Simulation summary

The Mo_Si defect in 3C-SiC (q = +2, n_def = 1 × 10²⁰ cm⁻³, no scattering by free carriers) was studied in PBEsol (partly with r2SCAN force constants) + T-matrix and Boltzmann transport (remark: the same calculation in r2SCAN missed its lab check on dopants that give free carriers; the defect's scattering is probably a little low; may not be converged in the phonon mesh; from a small supercell, whose images affect the defect strongly), where its reduction of the lattice thermal conductivity at 300 K equals 62 % and its added thermal resistivity at 300 K equals 3.4 m K/kW.